First-principles data

orthorhombic MgZr3(001) surface (space group Pmmn, #59), film thickness 11.0 Å; LDA; vacuum work function 3.84 eV
PtGaSi, slab cut parallel to the (101) plane, ≈10-Å-thick layer with the outermost Ga substituted by Al, indices in the ordered crystal's lattice basis; PBEsol; vacuum work function 4.62 eV
tetragonal BaAuAgGe2(100) surface (space group I-4m2, #119), film thickness 9.1 Å; r2SCAN; vacuum work function 3.66 eV
tetragonal Pt4Pd5Zn4(110) surface (space group I4/m, #87), film thickness 13.7 Å; r2SCAN; vacuum work function 4.98 eV